Calculated properties

| Compound | System | Theory | Remark | Result |
|---|---|---|---|---|
| gas-phase reaction MoCp2H2 → MoCp2 + H2 | - | r²SCAN-D4//PBE0-D3(BJ) | not checked against measurements | reaction enthalpy change, ΔH_rxn (298 K) 114.3 kJ/mol |
| gas-phase reaction V(OiPr)4 + NH3 → V(NH2)(OiPr)3 + iPrOH | - | r²SCAN-D4//PBE0-D3(BJ) | not checked against measurements | reaction enthalpy change, ΔH_rxn (298 K) 56.5 kJ/mol |
| gas-phase reaction Al(CH3CH(CH2)CH3)2(N(CH3)2) → Al(CH3CH(CH2)CH3)(N(CH3)2)(CH3) + CH3CHCH2 | - | PBE0-D3(BJ) | not checked against measurements | molar enthalpy of reaction at 298 K 88.8 kJ/mol; ΔrS(298 K, 1 bar) 194 J/(mol K) |
| protolytic elimination of CH3CHCH2 from Co(CH2CHCH2)(CO)3 + HCOOH to form Co(HCOO)(CO)3 in the gas phase | - | PBE0-D3(BJ)//ωB97X-D3(BJ) | the same calculation in ωB97M-V missed its lab check on transition metals' reaction enthalpies | enthalpy change from reactants to products at 298 K -17.1 kJ/mol |
| gas-phase reaction InBr3 + NH3 → InBr2(NH2) + HBr | - | r²SCAN-D4//PBE0-D3(BJ) | not checked against measurements | reaction enthalpy change, ΔH_rxn (298 K) 110.3 kJ/mol |
| gas-phase reaction GeH3(vinyl) → GeH4 + C2H2 | - | PBE0-D3(BJ) | not checked against measurements | reaction enthalpy change, ΔH_rxn (298 K) 178.0 kJ/mol; entropy change of the reaction at 298 K and 1 bar 118 J/(mol K) |
| the gas-phase reaction Al(CH3CH(CH2)CH3)2(CH2CHCH2) → AlH(CH3CH(CH2)CH3)(CH2CHCH2) + CH3C(CH2)CH3 | - | PBE0-D3(BJ) | the same calculation in ωB97M-V missed its lab check | molar enthalpy of reaction at 298 K 109.5 kJ/mol; ΔrS(298 K, 1 bar) 180 J/(mol K) |
| the gas-phase reaction Ru(CO)4 → Ru(CO)3 + CO | - | optB88-vdW//PBE0-D3(BJ) | not checked against measurements | molar enthalpy of reaction at 298 K 177.9 kJ/mol |
| gas-phase reaction TaCl3 → TaCl2 + Cl | - | CCSD(T)//PBE0-D3(BJ) | a ground state's spin is unsure | molar enthalpy of reaction at 298 K 462.2 kJ/mol |
| gas-phase reaction Si(OH)(OtBu)3 → Si(OH)2(OtBu)2 + Me2C=CH2 | - | ωB97M(2)//PBE0-D3(BJ) | not checked against measurements | reaction enthalpy change, ΔH_rxn (298 K) 66.2 kJ/mol |
| gas-phase reaction cyclo[C(CH2CH3)(SiH3)CHCHCHCH] → cyclo[C(SiH3)CHCHCHCH] + C2H5 | - | rev-vdW-DF2//PBE0-D3(BJ) | - | molar enthalpy of reaction at 298 K 289.5 kJ/mol |
| gas-phase reaction HfCpCl3 + Si(OH)(CH3)(OSiH3)2 → Hf(OSi(CH3)(OSiH3)2)CpCl2 + HCl | second reactant: a molecular model of a silanol beside a methyl; surface modeled: a low-k organosilicate | PBE0-D3(BJ)//ωB97X-D3(BJ) | not checked against measurements | enthalpy change from reactants to products at 298 K -8.9 kJ/mol |
| protonolysis reaction MoCl4 + CH3CH(CH3)OH → Mo(CH3CH(CH3)O)Cl3 + HCl in the gas phase | - | ωB97M-V//ωB97X-D3(BJ) | this method missed its lab check on transition metals' reaction enthalpies | enthalpy change from reactants to products at 298 K -0.3 kJ/mol; ΔG_rxn (100 °C, 1 bar) 6.3 kJ/mol; ΔG_rxn (200 °C, 1 bar) 8.7 kJ/mol; ΔG_rxn (300 °C, 1 bar) 11.1 kJ/mol; ΔG_rxn (400 °C, 1 bar) 13.4 kJ/mol |
| the gas-phase reaction PH2Br → PH + HBr | - | PBE0-D3(BJ) | not checked against measurements | reaction enthalpy change, ΔH_rxn (298 K) 230.2 kJ/mol; entropy change of the reaction at 298 K and 1 bar 127 J/(mol K) |
| gas-phase reaction SiH2Me2 → SiMe2 + H2 | - | CCSD(T)//PBE0-D3(BJ) | - | reaction enthalpy change, ΔH_rxn (298 K) 231.6 kJ/mol |
| gas-phase reaction CH2CHCHCCH2 → CH2CHCCCH2 + H | - | optB88-vdW//PBE0-D3(BJ) | not checked against measurements | molar enthalpy of reaction at 298 K 346.7 kJ/mol |
| gas-phase reaction Mo(iPrCp)2H2 + H2 → Mo(iPrCp)H3 + iPrCpH | - | ωB97M-V//PBE0-D3(BJ) | not checked against measurements; unsure, as CCSD(T) disagrees; a ground state's spin is unsure | reaction enthalpy change, ΔH_rxn (298 K) 323.6 kJ/mol; G(products) − G(reactants) at 298 K and 1 bar 285 kJ/mol; G(products) − G(reactants) at 500 K and 1 bar 258 kJ/mol; G(products) − G(reactants) at 700 K and 1 bar 232 kJ/mol |
| the gas-phase reaction GeH3(OMe) → GeH2 + MeOH | - | r²SCAN-D4//PBE0-D3(BJ) | not checked against measurements | reaction enthalpy change, ΔH_rxn (298 K) 186.8 kJ/mol |
| exchange reaction SiBr4(g) + SiH2Cl2(g) → SiBr3Cl(g) + SiH2BrCl(g) | - | r²SCAN-D4//ωB97X-D3(BJ) | not checked against measurements | enthalpy change from reactants to products at 298 K -0.9 kJ/mol |
| gas-phase reaction AlMe2Cl + H2O → AlMe2(OH) + HCl | - | PBE0-D3(BJ) | not checked against measurements | reaction enthalpy change, ΔH_rxn (298 K) 34.3 kJ/mol; entropy change of the reaction at 298 K and 1 bar -1 J/(mol K) |
| gas-phase reaction MoCl5 + Si(OH)(OSiH3)3 → Mo(OSi(OSiH3)3)Cl4 + HCl | second reactant: a molecular model of a lone silanol; surface modeled: silica | PW6B95-D3(BJ)//ωB97X-D3(BJ) | not checked against measurements | enthalpy change from reactants to products at 298 K -51.0 kJ/mol |
| gas-phase reaction Rh(acac)(C2H4)2 + NH3 → Rh(NH2)(C2H4)2 + Hacac | acac: acetylacetonato | ωB97M-V//PBE0-D3(BJ) | not checked against measurements | reaction enthalpy change, ΔH_rxn (298 K) 172.6 kJ/mol; G(products) − G(reactants) at 298 K and 1 bar 154 kJ/mol; G(products) − G(reactants) at 500 K and 1 bar 140 kJ/mol; G(products) − G(reactants) at 700 K and 1 bar 126 kJ/mol |
| the gas-phase reaction Ni(acac)2 → Ni(acac) + acac | acac: acetylacetonate | RPBE//PBE0-D3(BJ) | not checked against measurements; a ground state's spin is unsure | molar enthalpy of reaction at 298 K 324.2 kJ/mol |
| gas-phase reaction cyclo[C(CHCH2)CHCHCHCHCH] → cyclo[C(CHCH)CHCHCHCHCH] + H | - | PBE0-D3(BJ) | not checked against measurements | molar enthalpy of reaction at 298 K 449.7 kJ/mol; ΔrS(298 K, 1 bar) 117 J/(mol K) |
| gas-phase ligand exchange Ru(CH3)Cp(CO)2 + AlH3 → RuHCp(CO)2 + AlH2(CH3) | - | r²SCAN-D4//ωB97X-D3(BJ) | not checked against measurements | enthalpy change from reactants to products at 298 K -73.9 kJ/mol |
| the gas-phase reaction GeH3(nPr) → GeH4 + propene | - | PBE0-D3(BJ) | not checked against measurements | reaction enthalpy change, ΔH_rxn (298 K) 110.0 kJ/mol; entropy change of the reaction at 298 K and 1 bar 141 J/(mol K) |
| gas-phase reaction WCl5 + Si(OH)(OSiH3)3 → W(OSi(OSiH3)3)Cl4 + HCl | second reactant: a molecular model of a lone silanol; surface modeled: silica | ωB97M-V//ωB97X-D3(BJ) | not checked against measurements; strong spin-orbit coupling is left out | enthalpy change from reactants to products at 298 K -58.5 kJ/mol; ΔG_rxn (100 °C, 1 bar) -37.0 kJ/mol; ΔG_rxn (200 °C, 1 bar) -31.2 kJ/mol; ΔG_rxn (300 °C, 1 bar) -25.6 kJ/mol; ΔG_rxn (400 °C, 1 bar) -20.0 kJ/mol |
| protolytic elimination of HCl from SiHCl3 + (CH3)2NNH2 to form SiHCl2NHN(CH3)2 in the gas phase | - | PW6B95-D3(BJ)//ωB97X-D3(BJ) | - | enthalpy change from reactants to products at 298 K 16.6 kJ/mol |
| gas-phase reaction Si(NHEt)(OMe)3 → Si(NH2)(OMe)3 + C2H4 | - | r²SCAN-D4//PBE0-D3(BJ) | not checked against measurements | reaction enthalpy change, ΔH_rxn (298 K) 71.5 kJ/mol |
| gas-phase reaction Ir(EtCp)(cod) → Ir(cod) + EtCp | cod: 1,5-cyclooctadiene | RPBE//PBE0-D3(BJ) | not checked against measurements | molar enthalpy of reaction at 298 K 358.9 kJ/mol |
| gas-phase ligand exchange Rh(acac)(cod) + Zn(C2H5)2 → Rh(C2H5)(cod) + Zn(C2H5)(acac) | acac: acetylacetonate, cod: 1,5-cyclooctadiene | r²SCAN-D4//ωB97X-D3(BJ) | not checked against measurements | enthalpy change from reactants to products at 298 K 25.6 kJ/mol |
| gas-phase oxygen transfer Ru(C2H5)Cp(CO) + N2O → RuO(C2H5)Cp(CO) + N2 | - | ωB97M-V//ωB97X-D3(BJ) | this method missed its lab check on transition metals' reaction enthalpies | enthalpy change from reactants to products at 298 K -94.4 kJ/mol; ΔG_rxn (100 °C, 1 bar) -101.0 kJ/mol; ΔG_rxn (200 °C, 1 bar) -102.8 kJ/mol; ΔG_rxn (300 °C, 1 bar) -104.7 kJ/mol; ΔG_rxn (400 °C, 1 bar) -106.7 kJ/mol |